Computed values

* Cs4PdPtNi2H12 (#12): hybrid DFT (HSE06) computed bandgap 0.00 eV
* Ir6Rh6Ti3Al (Fmm2): DFT (LDA) (remark: doubtful: it includes the strain energy of another functional's geometry) formation energy referenced to the Pmmm phases of Ir3Rh3Al2 and Ir3Rh3Ti2 -8.255 meV per atom